Pt₃Rh (112) surface (space group #139) | r²SCAN | surface energy: 1.8 J/m²
NbNiSr₂O₆ (100) surface (space group #225) | r²SCAN | surface energy: 1.2 J/m²
AsSe2 (space group C2), (11-2) surface | r²SCAN+rVV10 | surface energy: 0.4 J/m²
InAlB₂O₆ (011̄2) surface (space group #148) | r²SCAN | surface energy: 1.2 J/m²
CdMg₂Te₃ (010) surface (space group #9) | r²SCAN+rVV10 | surface energy: 0.4 J/m²
CoV₈ (123̄2) surface (space group #148) | r²SCAN | surface energy: 2.8 J/m²
Pt₅HoSi (112) surface (space group #123) | r²SCAN | surface energy: 1.8 J/m²
gibbsite AlO₃H₃ (101) surface | r²SCAN+rVV10 | surface energy: 0.6 J/m²
pyrochlore La2Ti2O7 (space group Fd-3m), (211) surface | r²SCAN | surface energy: 1.4 J/m²
Ba₂O₃H₂ (401) surface (space group #12) | r²SCAN | surface energy: 0.4 J/m²
half-Heusler YPdSb (space group F-43m), (100) surface | r²SCAN | surface energy: 1.1 J/m²
InFe₂AgTe₄ (101) surface (space group #121) | r²SCAN+rVV10 | surface energy: 0.5 J/m²
Ni₃Ti₇ (101̄1) surface (space group #186), NM calculation | r²SCAN | surface energy: 2.1 J/m²
chalcopyrite SnZnP₂ (211) surface (space group #122) | r²SCAN | surface energy: 0.8 J/m²
Al₂BaSb₂O₇ (0001) surface (space group #155) | r²SCAN (remark: may be polar) | surface energy: 1.8 J/m²
PdMgCa (100) surface (space group #62) | r²SCAN | surface energy: 0.9 J/m²